## K5TlCl6 (C2/m)
r2SCAN+rVV10 results
conduction-band density-of-states effective mass: 1.0 mₑ
N$_c$ at room temperature: 2.6e+19 cm⁻³
gap to the next-higher conduction band: 0.48 eV
effective mass of holes: 7.2 mₑ
effective hole mass for density of states calculations: 8.1 mₑ
effective density of states for holes at room temperature: 5.7e+20 cm⁻³

## Ge7Si9 (P1)
r2SCAN shifted to the HSE06 gap results
index of refraction at 589 nm for light polarized 19° from the c-axis: 4.08
refractive index at 589 nm for light polarized at 19° to b: 4.09
refractive index at 589 nm in a direction 3° from the a axis: 4.11

## Cr3Si-type Nb$_3$Rh
r2SCAN results
bulk modulus K: 213 GPa

## C$_4$H$_5$N$_9$Zn (#14)
r2SCAN+rVV10 results
hole effective mass along the b axis: 6.0 mₑ
hole mass 11° off the ab-plane normal: 13 mₑ

## Ba$_5$In$_2$Sb (barium indium antimonide) (#140)
r2SCAN results
magnetic moment per atom: 0.27 μB per atom

## CaOs$_4$Si$_2$ (calcium osmium silicide) (#65)
r2SCAN results
Drude plasma energy ħΩ_p: 2.27 eV
square root of the mean-square Fermi velocity: 4.34 ×10⁵ m/s
λ × ρ$_0$: 43.1 ×10⁻¹⁶ Ω m²
lowest plasma frequency ω$_p$: 1.04 eV
plasma frequency along the direction where it is highest: 3.06 eV
resistivity scaling figure of merit ρλ for the best axis: 26.0 ×10⁻¹⁶ Ω m²

## Ca3AlN3 (P63/m)
r2SCAN shifted to the HSE06 gap results
calculated absorption onset energy minus bandgap: 0.43 eV
direct-transition absorption onset at α = 10 × 10⁴ cm⁻¹: 2.92 eV
optical absorption coefficient for vertical transitions at a wavelength of 589 nm: 0.00 per μm
ideal solar cell efficiency for a 0.5 μm thick absorber with direct absorption only: 14.4 %

## Cu$_2$Mg$_3$Cl$_8$ (copper magnesium chloride) (#12)
r2SCAN+rVV10 results
electron effective mass: 0.47 mₑ

## Nb-Pd-Au compound Nb$_6$PdAu (#65)
r2SCAN results
reflectance at 450 nm: 57 %
reflectance at 550 nm: 69 %
reflectance at 633 nm: 72 %
reflectance at 650 nm: 73 %

## SrCaFeSnO$_6$ (#216)
r2SCAN+U results
CIE L*: 32
redness (a*): 6
CIE b*: -17
C* (CIELAB color): 18

## HgBiSb (mercury bismuth antimonide) (#12)
r2SCAN+rVV10 results
reflectance at 450 nm: 85 %
reflectance at 550 nm: 90 %
reflectance at 633 nm: 91 %
reflectance at 650 nm: 91 %

## Tl$_2$VBr$_6$ (thallium vanadium bromide) (#12)
r2SCAN+U+rVV10 results
electron effective mass: 1.40 mₑ